Computed values

Calculations on 1T-VTe2 (P-3m1) (+2% uniaxial strain along [0001]) with DFT (LDA) yield a DOS near EF (about ±0.2 eV) of 0.751 states/eV per atom, a Fermi-surface average of vF of 3.034 10⁵ m/s, a spin polarization near EF of -0.45 %, a largest on-site spin moment of 0.672 Bohr magnetons, an energy relative to the unstrained structure of 0.901 meV/atom and a uniaxial stress (tension positive) of 0.464 GPa.
With WC, we obtain for ZrTiN₂ (P4/mmm) (-0.5% uniaxial strain along [001]) a DOS near EF (about ±0.2 eV) of 0.425 states/eV per atom.